Calculated properties

zinc-blende AlP [F-43m], Ca on Al's site by DFT (r2SCAN) → Bader charge of the Ca atom in charge state +1 1.43 e, Bader charge of the Ca atom in charge state -1 1.40 e
reaction ZrF4* + Al* → ZrF3* + AlF* on Al-terminated D023-ZrAl3(110) by harmonic transition-state theory on rev-vdW-DF2 (remark: this method missed its lab check on barriers; the saddle is only one stage's, and another may be higher; DFT didn't follow the whole path) → log10 k$_{fwd}$ (s⁻¹ per site, unit coverages) at 200 °C -0.6, log10 k$_{fwd}$ (s⁻¹ per site, unit coverages) at 300 °C 1.7, log10 k$_{fwd}$ (s⁻¹ per site, unit coverages) at 400 °C 3.4, log10 of the site-normalized backward rate constant in s⁻¹ at unit coverages, 300 °C 9.3